Calculated properties

rev-vdW-DF2 run on SiH2I2* → SiH2I* + I* on Si-terminated NiSi2(111) with 6.1 I nm⁻² preadsorbed, cell cross-section 1.15 nm^2 finished: I-Si distance in the transition state (breaking bond) = 2.82 Å, magnitude of the transition state's imaginary frequency (rigid slab) = 137 cm-1, net Bader charge on the adsorbate in the transition state = -0.07 e, zero-point correction to the forward barrier = -0.05 eV